First-principles data

Compound	System	Method	Remark	La dissolution energy from hexagonal-phase La$_2$O$_3$, with monoclinic HfO$_2$ as by-product [eV per La]	Doping-induced change in the vacuum level difference (dopant-side surface minus opposite surface) [eV]
freestanding ($\bar{1}$11)-oriented monoclinic Hf$_{0.5}$Zr$_{0.5}$O$_2$ (P21/c) thin film with a thickness of 6 cation layers	Hf and Zr in alternate planes, 2×1 cell, bare, doped with 2 La for Hf and 1 O vacancy per 88 Å² cell, dopants in the second cation layer	r2SCAN+rVV10	not checked against measurements	1.022	-0.16